DFT results

[ωB97M-V//r2SCAN+rVV10] LaF3(0001), reaction La(NMe2)* + F* + HNMe2(g) → La(NMe2)2* + HF(g) at a top La atom (originally bonded to 9 F), 1.33 nm² cell (remark: not checked against measurements; a state may be metastable): energy change on ligand uptake = 1.75 eV
[r2SCAN+rVV10] clean NiO(100) surface, reaction Ni* + Hacnac(g) → Ni(acnac)* + H* (on O) (acnac = 4-iminopent-2-en-2-olate) at a top Ni atom (originally bonded to 5 O), 1.38 nm² cell (remark: not checked against measurements): energy change on ligand uptake = -1.20 eV
[ωB97M-V//r2SCAN+rVV10] (010)-oriented YF3 surface, reaction Y* + F* + Si(CH3)3(OCH3)(g) → Y(OCH3)* + SiF(CH3)3(g) at a top Y atom (originally bonded to 8 F), 1.66 nm² cell (remark: not checked against measurements): energy change on ligand uptake = -0.02 eV
[r2SCAN+rVV10] amorphous HfO2 with 6.7 F per nm², reaction Hf* + F* + SiBr4(g) → HfBr* + SiFBr3(g) at a top Hf atom (originally bonded to 5 F and 1 O), 1.19 nm² cell (remark: not checked against measurements; one patch of a glass that a learned potential made; the surface is metastable, as it has a lower form): energy change on ligand uptake = -0.39 eV
[rev-vdW-DF2//r2SCAN+rVV10] HfF4(100) with one added HfF4 unit, reaction HfCl* + F* + HCl(g) → HfCl2* + HF(g) at the added Hf atom (originally bonded to 6 F), 1.52 nm² cell (remark: not checked against measurements): energy change on ligand uptake = 0.38 eV
[HSE06-D3(BJ)//r2SCAN+rVV10] F-terminated bixbyite In2O3(111) (3.4 F nm⁻²), reaction In* + PMe3(g) → In(PMe3)* at a top In atom (originally bonded to 3 O and 3 F), 1.78 nm² cell (remark: not checked against measurements; a state may be metastable): energy change on ligand uptake = -1.43 eV
[ωB97M-V//r2SCAN+rVV10] bare rutile SnO2(110), reaction Sn(tfac)* + Htfac(g) → Sn(tfac)2* + H* (on O) (tfac = trifluoroacetylacetonate) at a top Sn atom (originally bonded to 5 O), 1.29 nm² cell (remark: not checked against measurements; a state may be metastable; crowded by its periodic images; sensitive to the slab's thickness): energy change on ligand uptake = -0.37 eV
[ωB97M-V//r2SCAN+rVV10] α-AlF3(01-12) with one extra AlF3 formula unit, reaction Al* + F* + HI(g) → AlI* + HF(g) at the added Al atom (originally bonded to 5 F), 1.92 nm² cell (remark: not checked against measurements): energy change on ligand uptake = 0.46 eV
[rev-vdW-DF2//r2SCAN+rVV10] amorphous-phase Al2O3, θ(F) = 7.2 nm⁻², reaction Al* + F* + C2H6(g) → Al(C2H5)* + HF(g) at a top Al atom (originally bonded to 2 O and 2 F), 1.11 nm² cell (remark: not checked against measurements; one patch of a glass that a learned potential made; the surface is metastable, as it has a lower form): energy change on ligand uptake = 1.84 eV
[r2SCAN+rVV10] clean (110) facet of rutile-structured TiO2, reaction Ti(hfac)2* + Hhfac(g) → Ti(hfac)3* + H* (on O) at a top Ti atom (originally bonded to 5 O), 1.15 nm² cell (remark: not checked against measurements; a state may be metastable; crowded by its periodic images; sensitive to the slab's thickness): energy change on ligand uptake = -0.87 eV
[RPBE//r2SCAN+rVV10] fluorinated (-111) surface of monoclinic HfO2 with 18.3 F atoms per nm², reaction HfCl* + F* + HCl(g) → HfCl2* + HF(g) at a top Hf atom (originally bonded to already come out onto the surface, 6.3 Å from its site, and has 6 F), in a rebuilt form of the surface, 1.31 nm² cell (remark: not checked against measurements; the surface has many rebuilt forms, and lower ones may exist; the surface is metastable, as it has a lower form): energy change on ligand uptake = 0.32 eV
[rev-vdW-DF2//r2SCAN+rVV10] InF3(01-12), reaction In* + F* + SiH4(g) → InH* + SiH3F(g) at a top In atom (originally bonded to 6 F), 1.17 nm² cell (remark: not checked against measurements; a state may be metastable): energy change on ligand uptake = 0.02 eV
[HSE06-D3(BJ)//r2SCAN+rVV10] five-coordinate site of GaF3(01-12), reaction GaI* + F* + HI(g) → GaI2* + HF(g) at a top Ga atom (originally bonded to 5 F), 2.01 nm² cell (remark: not checked against measurements; a state may be metastable): energy change on ligand uptake = 0.00 eV
[HSE06-D3(BJ)//r2SCAN+rVV10] non-crystalline HfF4, reaction Hf* + F* + HI(g) → HfI* + HF(g) at a top Hf atom (originally bonded to 6 F), 1.39 nm² cell (remark: not checked against measurements; one site of one small amorphous model): energy change on ligand uptake = 0.15 eV
[HSE06-D3(BJ)//r2SCAN+rVV10] fluorinated β-Ga2O3(010) with 11.6×10¹⁴ F/cm², reaction Ga(CH3)* + F* + CH4(g) → Ga(CH3)2* + HF(g) at a top Ga atom (originally bonded to 3 F and 2 O), 1.37 nm² cell (remark: not checked against measurements; a state may be metastable; the surface is metastable, as it has a lower form): energy change on ligand uptake = 1.94 eV
[HSE06-D3(BJ)//r2SCAN+rVV10] (001)-oriented CuCl2 surface, reaction Cu(NH3)* + NH3(g) → Cu(NH3)2* at a top Cu atom (originally bonded to 4 Cl), 1.67 nm² cell (remark: not checked against measurements; a lower magnetic state may exist; a state may be metastable): energy change on ligand uptake = -0.61 eV
[ωB97M-V//r2SCAN+rVV10] β-ZrF4(-111), reaction ZrCl* + F* + SiCl4(g) → ZrCl2* + SiFCl3(g) at a top Zr atom (originally bonded to 6 F), 1.80 nm² cell (remark: not checked against measurements): energy change on ligand uptake = 0.00 eV
[RPBE//r2SCAN+rVV10] (111)-oriented CaF2 surface, reaction Ca* + F* + CH4(g) → Ca(CH3)* + HF(g) at a top Ca atom (originally bonded to 7 F), 1.52 nm² cell (remark: not checked against measurements): energy change on ligand uptake = 3.21 eV
[HSE06-D3(BJ)//r2SCAN+rVV10] (10-14)-oriented NiCl2 surface, reaction Ni* + CH3CN(g) → Ni(CH3CN)* at a top Ni atom (originally bonded to 5 Cl), 1.44 nm² cell (remark: not checked against measurements): energy change on ligand uptake = -0.80 eV
[RPBE//r2SCAN+rVV10] ScF3(100) at its sixfold site, reaction Sc* + F* + SiCl4(g) → ScCl* + SiFCl3(g) at a top Sc atom (originally bonded to 6 F), 1.62 nm² cell (remark: not checked against measurements): energy change on ligand uptake = -0.14 eV
[RPBE//r2SCAN+rVV10] (110)-oriented CuCl surface, reaction Cu(CNCH3)* + CNCH3(g) → Cu(CNCH3)2* at a top Cu atom (originally bonded to 3 Cl), 1.60 nm² cell (remark: not checked against measurements; the whole slab distorted, so it may not be the real surface): energy change on ligand uptake = -0.50 eV
[ωB97M-V//r2SCAN+rVV10] amorphous-phase SiO2, θ(F) = 4.1 nm⁻², reaction Si* + F* + HI(g) → SiI* + HF(g) at a top Si atom (originally bonded to 3 O and 1 F), 1.45 nm² cell (remark: not checked against measurements; one patch of a glass that a learned potential made): energy change on ligand uptake = 0.78 eV
[ωB97M-V//r2SCAN+rVV10] (111)-oriented SrF2 surface, reaction Sr* + F* + CH4(g) → Sr(CH3)* + HF(g) at a top Sr atom (originally bonded to 7 F), 1.29 nm² cell (remark: not checked against measurements): energy change on ligand uptake = 3.13 eV
[rev-vdW-DF2//r2SCAN+rVV10] (10-14)-oriented FeCl2 surface, reaction Fe(PMe3)* + PMe3(g) → Fe(PMe3)2* at a top Fe atom (originally bonded to 5 Cl), 1.50 nm² cell (remark: not checked against measurements; its electronic state is in doubt): energy change on ligand uptake = -0.67 eV
[rev-vdW-DF2//r2SCAN+rVV10] (10-14)-oriented MgCl2 surface, reaction Mg* + Cl* + HI(g) → MgI* + HCl(g) at a top Mg atom (originally bonded to 5 Cl), 1.56 nm² cell (remark: not checked against measurements): energy change on ligand uptake = 0.16 eV
[r2SCAN+rVV10] Ir(111) with an adatom, reaction Ir(acac)* + Hacac(g) → Ir(acac)2* + 0.5 H2(g) at the added Ir atom (originally bonded to 3 Ir), 1.59 nm² cell (remark: not checked against measurements): energy change on ligand uptake = -1.48 eV
[RPBE//r2SCAN+rVV10] F-terminated bixbyite Y2O3(111) (3.1 F nm⁻²), reaction YCl* + F* + HCl(g) → YCl2* + HF(g) at a top Y atom (originally bonded to 3 O and 3 F), 1.94 nm² cell (remark: not checked against measurements; a state may be metastable): energy change on ligand uptake = 0.24 eV
[rev-vdW-DF2//r2SCAN+rVV10] MnCl2(10-14), reaction Mn(CO)* + CO(g) → Mn(CO)2* at a top Mn atom (originally bonded to 5 Cl), 1.58 nm² cell (remark: not checked against measurements; a state may be metastable): energy change on ligand uptake = 0.22 eV
[ωB97M-V//r2SCAN+rVV10] (001)-oriented SnF4 surface, reaction Sn* + F* + SiI4(g) → SnI* + SiFI3(g) at a top Sn atom (originally bonded to 6 F), 1.65 nm² cell (remark: not checked against measurements): energy change on ligand uptake = -1.29 eV
[RPBE//r2SCAN+rVV10] CoCl2(10-14) with a single extra CoCl2 formula unit, reaction Co(Me2amd)* + Cl* + H(Me2amd)(g) → Co(Me2amd)2* + HCl(g) (Me2amd = N,N'-dimethylacetamidinate) at the added Co atom (originally bonded to 4 Cl), 1.49 nm² cell (remark: not checked against measurements; another spin state is close in energy; its electronic state is in doubt): energy change on ligand uptake = 0.53 eV